DFT results

polar orthorhombic HfO2 (space group Pca21), pair made of an Y-for-Hf substitution and a C-for-O substitution, charge 0, spin 1/2, on the O site with 4 Hf at a mean 2.18 Å, about C1 symmetry, nucleus: Y with 7 O at 2.16 to 3.00 Å and 1 C at 2.59 Å, part of the defect, 2.59 Å from the atom with the most spin
functional: PBEsol on HSE06 geometries
remark: the electron may be partly the host's own
spin density integrated over the atom's Voronoi cell: 0.027 electrons